DFT results

Formula  Space group  Method  Remark  B_0 [GPa]
Sc5Al3N8  P4mm  PBEsol  -  220
Ca2TaNb3Ru6 intermetallic  I4mm  r2SCAN  -  141
La3YZn3Ga intermetallic  R3m  PET-OMat-S (machine-learned potential)  -  48
scandium oxide Sc6O5  C2/m  MACE-MPA-0 (machine-learned potential)  -  169
MnPbTeO6  P312  PBEsol  not the ground state  108
AgZn2BO4  I-42m  PBEsol  -  163
Hf2SiGeO8  I-4m2  SOGGA  -  227
MgCdHf2Pt3 intermetallic  Pm  PET-MAD-S 1.6 (machine-learned potential)  -  130